First-principles data

Calculations on SiH₃I adsorbed on Si-terminated TiSi₂(111) (Strukturbericht C54) with optB88-vdW//rev-vdW-DF2 (remark: the same calculation in rev-vdW-DF2 missed its lab check; a pose with a barely broken bond is lower; some starts fell apart, so it may be short-lived) yield an adsorption energy (negative if bound) of -0.44 eV and a formation energy (against SiH4(g), HI(g) and H2(g)) of -1.11 eV.

With r²SCAN+rVV10, we obtain for HfF₄ adsorbed on hydroxylated α-cristobalite SiO₂(101) with 4.9 single Si–OH groups per nm² (associative (non-dissociative) adsorption at 0.61 nm⁻²) (remark: this method missed its lab check) an adsorption energy (negative if bound) of -1.69 eV.

With RPBE-D3//r²SCAN+rVV10, we obtain for atomic F adsorbed on hydroxylated monoclinic HfO2(-111), with 2.3 terminal OH and 2.3 bridging OH per nm² (0.76/nm² coverage) (remark: not checked against measurements) an adsorption energy (negative if bound) of -2.59 eV and an adsorption energy (against half a free F2 molecule) of -1.61 eV.

With ωB97M-V//r²SCAN+rVV10, we obtain for MeSH adsorbed on bare Si(100), with buckled dimers (p(2×2)) (associative (non-dissociative) adsorption at 0.85 nm⁻²) (remark: the same calculation in r2SCAN+rVV10 missed its lab check; at best metastable, as a reacted form is lower in r2SCAN+rVV10) an adsorption energy (negative if bound) of -1.31 eV.

With rev-vdW-DF2, we obtain for RuOF on Ru(0001) with 7.9 preadsorbed O atoms per nm² (slab area 1.02 × 10⁻¹⁴ cm² per cell) (remark: this method missed its lab check on clean surfaces) an adsorption energy (negative if bound) of -3.78 eV and a change in adsorption energy from the clean surface (positive if weaker) of 1.19 eV.

With RPBE-D3//r²SCAN+rVV10, we obtain for SiF₂(ads) on surface-fluorinated α-phase Al₂O₃(0001) with 15.3 bridging F per 100 Å² (associative (non-dissociative) adsorption at 0.73 nm⁻²) (remark: not checked against measurements) an adsorption energy (negative if bound) of -0.22 eV.

Calculations on SiH3 adsorbed on bare Cu(111) (coverage 1.14 per nm², intact) with r²SCAN+rVV10 (remark: this method missed its lab check) yield an adsorption energy (negative if bound) of -2.43 eV.

Calculations on EtCOOH adsorbed on hydroxylated anatase TiO2(001), with 4.7 terminal OH per nm² (coverage 0.78 per nm², intact) with rev-vdW-DF2//r²SCAN+rVV10 (remark: not checked against measurements; the real surface's reconstruction is left out) yield an adsorption energy (negative if bound) of -0.70 eV.

Calculations on AlF₂I adsorbed on NiAl(110) exposing both Al and Ni atoms with rev-vdW-DF2 (remark: this method missed its lab check; a bond is so stretched that an adsorbate may be little more than its pieces) yield an adsorption energy (negative if bound) of -2.08 eV and a formation energy (against Al(s), HF(g), HI(g) and H2(g)) of -5.46 eV.

Calculations on WF6 adsorbed on a free monolayer of MoS2, with one top S in 16 missing (coverage 0.72 per nm², intact) with HSE06-D3//r²SCAN+rVV10 (remark: not checked against measurements) yield an adsorption energy (negative if bound) of -0.51 eV.

With rev-vdW-DF2, we obtain for CO adsorbed on Rh(111) precovered with 4.0 I per nm² (1.01 nm² cell) (remark: this method missed its lab check on clean surfaces) an adsorption energy (negative if bound) of -1.95 eV and a change in adsorption energy from the clean surface (positive if weaker) of 0.15 eV.

With rev-vdW-DF2//r²SCAN+rVV10, we obtain for N2 adsorbed on β-Si3N4(0001) with 6.0 F and 6.0 NH per nm² (coverage 0.67 per nm², intact) (remark: not checked against measurements) an adsorption energy (negative if bound) of -0.14 eV.

Calculations on CH2CCH2 adsorbed on Mo(321) with RPBE//rev-vdW-DF2 (remark: the same calculation in rev-vdW-DF2 missed its lab check) yield an adsorption energy (negative if bound) of -1.86 eV and a formation energy (against CH4(g) and H2(g)) of 2.98 eV.

With RPBE-D3//r²SCAN+rVV10, we obtain for octafluorocyclobutane adsorbed on bare bixbyite Y2O3(111) (coverage 0.52 per nm², intact) (remark: not checked against measurements) an adsorption energy (negative if bound) of -0.33 eV.

Calculations on ZnMe2 adsorbed on bare bixbyite In2O3(111) (associative (non-dissociative) adsorption at 0.56 nm⁻²) with r²SCAN+rVV10 (remark: not checked against measurements; at best metastable, as a reacted form is lower in r2SCAN+rVV10) yield an adsorption energy (negative if bound) of -1.16 eV.

Calculations on Mo(N(CH3)2)4 adsorbed on Mo/N-terminated β-Mo2N(001) with optB88-vdW//rev-vdW-DF2 (remark: the same calculation in rev-vdW-DF2 missed its lab check) yield an adsorption energy (negative if bound) of -4.11 eV and a formation energy (against Mo(s), CH4(g), NH3(g) and H2(g)) of 4.72 eV.